Simulation summary

[DFT-PBEsol] single-layer Ga2Se3 with an α-In2Se3-type structure, at -2% biaxial strain, in a form with sixfold metals and the middle anion off-centre, on the polar form's lattice (remark: not checked against measurements; the gap closes away from the polar form, so it's sensitive to the k-mesh): energy relative to the polar form = 87.14 meV per 5-atom cell
[DFT-PBEsol] monolayer Ga2SSe2 in the α-In2Se3 structure with atomic sequence S–Ga–Se–Ga–Se from bottom to top, AbBaC stacking (polar) at the polar form's lattice, energy zero at the polar form with the 4-fold metal below (remark: not checked against measurements): energy relative to the polar form = 4.71 meV per 5-atom cell
[DFT-r2SCAN] monolayer Al2SSe2 in the α-In2Se3 structure with atomic sequence S–Al–Se–Al–Se from bottom to top, ref. polar phase with the 4-coordinated metal on the bottom, reversed-polarization state, fully relaxed lattice (remark: not checked against measurements): energy relative to the polar form = 55.67 meV per 5-atom cell
[DFT-r2SCAN] an α-In2Se3-type monolayer of AlGaSe3 (Se-Al-Se-Ga-Se from the bottom), the polar form is the one with its fourfold metal below, in a form that is polar, but stacked as AbBaC, on its own relaxed lattice (remark: not checked against measurements): energy relative to the polar form = -5.44 meV per 5-atom cell
[r²SCAN+rVV10] AlGaS2Se monolayer of the α-In2Se3 structure type, stacked S-Al-Se-Ga-S upward from the bottom, AbBaC stacking (polar) at the polar form's lattice, energy zero at the polar form with the 4-fold metal below (remark: not checked against measurements): energy relative to the polar form = -15.69 meV per 5-atom cell